We ran r2SCAN+rVV10 on an isolated W adatom on Pt(111) under 3% biaxial compressive strain (remark: the program warned about an electronic state) and found that its d(ad–Pt), shortest, most stable site is 2.32 Å, its vertical adatom height in the most favourable adsorption site, referenced to the clean surface's outermost atom is 1.77 Å, its Bader charge at the most stable site is 1.07 e, its Hirshfeld spin moment (absolute value) of the adsorbed atom at its global-minimum adsorption site is 0.00 μB and its hcp versus fcc hollow energy difference, hcp minus fcc is 0.132 eV.